DFT results

Formula  Symmetry  Case  experiment  Method  Remark  Result
Cu2Pt3Sr(21-32) surface  P6/mmm  -  -  r2SCAN meta-GGA  -  E_surf 1.59 J/m^2
Ba2AuInO4  P4/mmm  (100) surface  -  band alignment in G0W0 (on r2SCAN's bands)  -  quasiparticle ionisation energy (IE) from G_0W_0 4.09 eV; EA (G0W0) 0.86 eV
Fe3Al2Ge  P63/mmc  (10-12) surface  -  r2SCAN meta-GGA  -  O adsorption energy (r2SCAN) -1.12 eV
SnCd2Rh3  Cmmm  -  -  r2SCAN meta-GGA  -  net magnetization 0.00 μ_B/atom
PdBi17Y6O36  P1  -  -  r2SCAN meta-GGA  -  shear modulus G 23 GPa; elastic modulus 61 GPa
PtBi17Y6O36  P1  -  -  r2SCAN meta-GGA  the magnetic order is undecided  net magnetization 0.02 μ_B/atom
SnZrO4  Cmmm  La substitutional on Zr (La_Zr)  -  the study of a defect (r2SCAN, against HSE06's band edges, with one trapped carrier's self-interaction removed)  -  defect formation energy (DFE) with EF at the center of the band gap, under defect-favoring growth conditions 2.25 eV
Tc2CdO8  P-3m1  -  -  G0W0 with spin-orbit coupling  -  theoretical band gap 6.05 eV
BaPd2Se4  P21/m  (10-1) surface  -  r2SCAN meta-GGA  -  E_surf 0.55 J/m^2
Ta5Ru6Rh  Immm  (011) surface  -  r2SCAN meta-GGA  -  vacuum work function 4.20 eV
Pt3CrS4O16  P-1  -  -  r2SCAN meta-GGA  -  V/N 14.5 A^3/atom
delta-TaN  Fm-3m  -  band gap 0 eV (NaCl type, a metal, no gap)  r2SCAN meta-GGA  -  theoretical band gap 0.00 eV
HfNi2Si  P63/mmc  -  -  DFT (PBEsol)  -  V/N 13.3 A^3/atom
C3S2  Cmce  -  -  r2SCAN+rVV10  -  density 1.62 g cm⁻³; formation energy with respect to competing phases 661 meV/atom; cohesive energy 5.20 eV atom⁻¹
UCrRbO6  P21/c  -  -  r2SCAN+U  -  net magnetization 0.00 μ_B/atom
Bi15AlZr16O56  R-3m  -  -  r2SCAN meta-GGA  -  net magnetization 0.00 μ_B/atom
Ti5Fe3  P4/mmm  -  -  r2SCAN meta-GGA  -  density 6.16 g cm⁻³; formation energy with respect to competing phases 47 meV/atom; cohesive energy 4.80 eV atom⁻¹; D(EF) 0.72 per eV per atom
PbTi3B  Pm-3m  -  -  r2SCAN meta-GGA  the magnetic order is undecided  net magnetization 0.00 μ_B/atom
TaScO4  C2/c  -  -  r2SCAN meta-GGA  -  high-frequency relative permittivity 4.89; frequency of the lowest Γ-point optical mode 106 cm^-1; frequency of the highest optical mode at the Γ point (LO–TO splitting included) 828 cm^-1
Tm2Be2GeO7  P-421m  -  -  HSE06 hybrid DFT  4f levels left out  theoretical minimum direct band gap 6.27 eV; theoretical electronic band gap Eg with SOC included 6.25 eV
Ga7Li2  Cm  -  -  r2SCAN+rVV10  -  density 4.96 g cm⁻³; formation energy with respect to competing phases -29 meV/atom; cohesive energy 2.94 eV atom⁻¹
PbLi2O3  C2/c  -  -  r2SCAN meta-GGA  -  V/N 10.7 A^3/atom
MnTiAs2  P-3m1  -  -  r2SCAN meta-GGA  -  V/N 17.4 A^3/atom
CdCu8Sr15O24  C2  -  -  r2SCAN+U  -  density 5.59 g cm⁻³; formation energy with respect to competing phases 11 meV/atom